The (0 0 1) face of Ge2 O6 Sn1 (space group C2/c, monoclinic) (10.6 Å thick film) was studied in PBE, where its computed smallest direct gap equals 1.259 eV.